| formula | space group | case | theory | remark | result |
|---|---|---|---|---|---|
| C6H10N22O4 | P-1 | - | HSE06+D3(BJ) | - | calculated Eg^dir 4.173 eV |
| ZnYSbO | P4/nmm, No. 129 | - | r²SCAN | - | volume 20 Å^3/atom |
| CdNaI3 | R-3, No. 148 | - | GGA-PBEsol | - | volume 36 Å^3/atom |
| Ag2FeSc6 | Amm2, No. 38 | +0.8% biaxial strain in the (010) plane | GGA-PBEsol | - | unit-cell parameter a 3.522 Å; cell parameter along the b axis 13.71 Å; c-axis length 7.529 Å; ρ 4.946 g/cc; ⟨dNN⟩ 2.721 Å; smallest first-neighbour distance of iron 2.526 Å |
| CoBaC2O6 | R-3m, No. 166 | spins alternating (10-10) planes | PBEsol+SOC | - | largest single-site spin moment (m_max) 2.572 Bohr magnetons; maximum on-site orbital magnetic moment (absolute value) 0.148 Bohr magnetons |
| InSnO3 | P-31m | -0.8% biaxial strain in the (0001) plane | HSE12 | - | calculated band gap 2.7 eV |
| AuC6F5 | Cmcm, No. 63 | - | HSE06+BSE | - | lowest direct exciton binding energy 0.990 eV |
| PtHf2Ge | P21/m, No. 11 | - | GGA-PBEsol | without LO-TO splitting | highest phonon wavenumber at q = 0 (without LO–TO splitting) 218 cm^-1 |
| Ti6PtIn | Pm-3 | at 1.5 GPa | WC | - | electronic density of states near the Fermi level (within about 0.2 eV) 1.229 states/eV per atom |
| CuCa2O3 | Immm, No. 71 | - | vdW-DF2 | doubtful: it includes the strain energy of another functional's geometry | formation energy per atom -2.5 eV atom⁻¹ |
| In2AlPdRh2Zr3 | Amm2, No. 38 | - | HSE | - | electronic density of states near the Fermi level (within about 0.2 eV) 0.381 states/eV per atom |
| InAuPdZr | F-43m, No. 216 | - | MACE-MPA-0 (machine-learned potential) | - | lowest Γ-point phonon frequency excluding acoustic modes (imaginary reported as negative) 74.93 cm^-1 |
| ZrCdN2 | I41/amd, No. 141 | - | LDA | - | volume 12 Å^3/atom |
| La6CoSn2 | P-62m | +1.5% biaxial strain in the (0001) plane | r²SCAN | - | lattice strain perpendicular to the (0001) planes -1.412 % |
| Sc4S3 | Cmmm, No. 65 | -1.5% biaxial strain in the (001) plane | PET-OMat-S (machine-learned potential) | - | energy difference ΔE with respect to the unstrained lattice 4.223 meV atom⁻¹; average of the two in-plane principal stresses (tension taken as positive) -2.387 GPa |
| SnGe3O8 | C2/m, No. 12 | -2% uniaxial strain along [100] | HSE06@PBE | - | calculated Eg^dir 3.219 eV |
| TlLiO | P63mc, No. 186 | - | MACE-MPA-0+D3(BJ) (machine-learned potential) | - | formation energy per atom -1.3 eV atom⁻¹ |
| AlBNAs | P3m1, No. 156 | on the lattice of AlBNP | rVV10 | - | electronic density of states near the Fermi level (within about 0.4 eV) 0.209 states/eV per atom |
| Co2Ag3Al3 | P4/mmm | at 2.5 GPa | vdW-DF-cx | - | total magnetic moment per atom 0.1 μ_B/atom |
| Cu3Ni2 | Immm, No. 71 | - | SevenNet-l3i5 (machine-learned potential) | without LO-TO splitting | highest phonon wavenumber at q = 0 (without LO–TO splitting) 272 cm^-1 |
| CdHgSTe | R3m, No. 160 | - | r²SCAN | - | bulk modulus B0 47 GPa |
| Ba2SH2 | I4/mmm | - | LDA | - | average electron effective mass 0.48 m_0 |
| Al3GaInSb5 | R3m, No. 160 | +1.5% biaxial strain in the (0001) plane | r²SCAN | - | volume 31 Å^3/atom |
| CrSc3N4 | P2/c, No. 13 | - | r²SCAN | - | formation energy per atom -1.9 eV atom⁻¹ |
| Mn2VZrHf2Si4 | Cm, No. 8 | +1.6% uniaxial strain along [010] | GGA-PBEsol | - | volume 15 Å^3/atom |
| Ir2ScHf | Fm-3m, No. 225 | - | r2SCAN+rVV10 | - | electronic density of states near the Fermi level (within about 0.2 eV) 0.763 states/eV per atom; mean magnitude of the group velocity on the Fermi surface 5.085 10⁵ m/s |
| indium β-alumina (Al11InO17) | - | - | PET-OMat-S (machine-learned potential) | - | volume 11 Å^3/atom |
| Ru3NbTa2 | P4/mmm, No. 123 | at 5 GPa | r²SCAN | - | volumetric strain -1.976 % |
| AuSbO2 | R-3m, No. 166 | on the lattice of InSbO2 | MS0 | - | electronic density of states near the Fermi level (within about 0.2 eV) 0.909 states/eV per atom; mean magnitude of the group velocity on the Fermi surface 3.328 10⁵ m/s |
| HgInCsSe2 | Cmme, No. 67 | - | LDA+SOC | - | volume 32 Å^3/atom |
| monoclinic benzene (C6H6) | - | -3% biaxial strain in the (001) plane | DD-PBE0 | - | calculated Eg^dir 7.115 eV |
| Ag2Pd5S | I4mm, No. 107 | - | HSE03+SOC | - | calculated band gap 0.0 eV |